We ran DFT-PBE on ordered In₀.₂₅Ga₀.₇₅P₀.₂₅Sb₀.₇₅ (R3m) and found that its formation energy is -0.2 eV per atom. We ran DFT-PBE on CsCaMn4As4 (P4/mmm) and found that its formation energy is -0.5 eV per atom. When ordered SnGe₁.₅Si₀.₅N₄ (Pm) is calculated with AM05 (remark: doubtful: it includes the strain energy of another functional's geometry), the formation energy is -0.1 eV per atom. We ran WC on HfNbTi₂O₈ (Cmm2) (remark: doubtful: it includes the strain energy of another functional's geometry) and found that its formation energy is -3.2 eV per atom. We ran DFT-r2SCAN on PtCo2Si6 (Immm) (remark: doubtful: it includes the strain energy of another functional's geometry) and found that its formation energy is -0.4 eV per atom. When a sheet of InSbSe3 is calculated with AM05 (remark: doubtful: it includes the strain energy of another functional's geometry), the formation energy is -0.4 eV per atom. When CuScGaO4 (R3m) is calculated with SevenNet-l3i5 (machine-learned potential), the formation energy is -2.0 eV per atom. When Pb₂V₄O₉F₂ (C2/m) is calculated with PBE+U, the formation energy is -2.4 eV per atom.